We ran PBEsol on V_Co^{×} in IrCoCuSi (iridium cobalt copper silicide) [F-43m, No. 216] (32-atom cell) and found that its electronic DOS in a window of about ±0.4 eV centered on the Fermi energy is 0.632 states/eV per atom, its near-E_F spin polarization is -9.51 %, its net spin magnetisation per cell is 0.986 μB and its largest atomic spin magnetic moment is 0.747 μB.
When intermetallic Au2Ag3 [I4/mmm, No. 139] is calculated with r²SCAN+SOC, the electronic DOS in a window of about ±0.4 eV centered on the Fermi energy is 0.240 states/eV per atom.
We ran HSE06 on W_Ta in intermetallic TiTaRuCo [Pmmm, No. 47] (1 in 8) and found that its electronic DOS in a window of about ±0.4 eV centered on the Fermi energy is 0.299 states/eV per atom, its near-E_F spin polarization is 37.21 %, its net spin magnetisation per cell is 15.43 μB and its largest atomic spin magnetic moment is 1.866 μB.
We ran MS1 on V_Al^{×} (8-fold site) in intermetallic Y3Ru2Al9 [Immm, No. 71] (28-atom cell) (remark: doubtful: the average over energy may be far from the value at the Fermi level itself, and can even change the other way) and found that its electronic DOS in a window of about ±0.4 eV centered on the Fermi energy is 0.494 states/eV per atom.
When Si substituting for Ge in La4Ge3 [I-43d] (1 in 12) is calculated with HSE06, the electronic DOS in a window of about ±0.4 eV centered on the Fermi energy is 0.305 states/eV per atom.
We ran r²SCAN+D3(BJ)-ATM on AgCu2GaS4 [I-42m] and found that its electronic DOS in a window of about ±0.4 eV centered on the Fermi energy is 0.608 states/eV per atom.
We ran PBEsol on a neutral Mo-on-Ag antisite (site 2 of 2) in Mo12PtAg2Al [P2/m] (32-atom cell) and found that its electronic DOS in a window of about ±0.4 eV centered on the Fermi energy is 0.774 states/eV per atom.
We ran HSE06 on intermetallic LaZr2Ir2 [I4/mmm, No. 139] and found that its electronic DOS in a window of about ±0.4 eV centered on the Fermi energy is 0.642 states/eV per atom.
We ran HSE06 on V_Cu^{×} (14-fold site) in intermetallic MgCu5Ga2 [P4/mmm, No. 123] (32-atom cell) and found that its electronic DOS in a window of about ±0.4 eV centered on the Fermi energy is 0.230 states/eV per atom.
When LaYPd6 [P4/mmm] is calculated with r2SCAN, the electronic DOS in a window of about ±0.4 eV centered on the Fermi energy is 0.354 states/eV per atom.
When Si_In in intermetallic UIn3 [Pm-3m, No. 221] (1 in 24) is calculated with PBEsol, the electronic DOS in a window of about ±0.4 eV centered on the Fermi energy is 1.461 states/eV per atom and the net spin magnetisation per cell is 0.000 μB.
We ran PBEsol on La_Sc in intermetallic ScMn2Ga4 [I4/mmm, No. 139] (1 in 4) and found that its electronic DOS in a window of about ±0.4 eV centered on the Fermi energy is 0.612 states/eV per atom, its near-E_F spin polarization is -1.24 %, its net spin magnetisation per cell is 15.22 μB and its largest atomic spin magnetic moment is 2.184 μB.
When V_Pt^{×} (site 5 of 5) in intermetallic NbMnPt14 [P4/mmm, No. 123] (32-atom cell) is calculated with mBEEF, the electronic DOS in a window of about ±0.4 eV centered on the Fermi energy is 0.972 states/eV per atom, the near-E_F spin polarization is 6.61 % and the largest atomic spin magnetic moment is 4.155 μB.
We ran r2SCAN on Y substituting for Lu in LuCo3B2 [P6/mmm] (1 in 6) and found that its electronic DOS in a window of about ±0.4 eV centered on the Fermi energy is 0.558 states/eV per atom.
We ran SOGGA on Ga6NSb2PAs2 [Pm, No. 6] and found that its electronic DOS in a window of about ±0.4 eV centered on the Fermi energy is 0.144 states/eV per atom.
When v_Nb^{×} in VTa4NbC6 (vanadium tantalum niobium carbide) [P3m1, No. 156] (48-atom cell) is calculated with HSE06, the electronic DOS in a window of about ±0.4 eV centered on the Fermi energy is 0.245 states/eV per atom.